Computed values

Cu₂OSe (space group P4̄m2, No. 115), +6.75% shear, axes [100] and [001] / PBE+D3(BJ) / DOS within ~0.2 eV of EF 0.442 states/eV per atom / average electron speed at the Fermi level 4.518 10⁵ m/s
ordered MnSe₀.₂₅Te₀.₇₅ (space group P4mm, No. 99), -1% (001) biaxial strain / rev-vdW-DF2 / net magnetic moment μ 0.00 μB per atom